{"formula": "tetragonal Zr3Fe2Ir", "sg": "P4/mmm, no. 123", "case": "(110) surface, 4.5 Å thick layer", "xc": "DFT (r2SCAN)", "surface energy σ [J/m2]": 1.66}